Simulation summary

Task: estimate the r2SCAN on HSE06 geometries result for the Mg_Al-Sc_Al complex in 2H-aluminium nitride (charge 0, spin 1/2, about Cs symmetry, nucleus: Al with 4 N at 1.89 to 1.90 Å, 2.86 Å from the atom with the most spin).
Answer: quadrupole coupling eQVzz/h of ²⁷Al 1.66 MHz and net spin on the atom (in its Voronoi cell) -0.004 electrons

Q: What does PBEsol on HSE06 geometries give for the point defect Co_Al in α-aluminum(III) oxide (charge -1, spin 3/2, about C3 symmetry, nucleus: Al with 6 O at 1.81 to 1.99 Å, 3.18 Å from the atom with the most spin, mean of 3 alike)?
A: The quadrupole coupling eQVzz/h of ²⁷Al is -3.82 MHz and the net spin on the atom (in its Voronoi cell) is 0.001 electrons.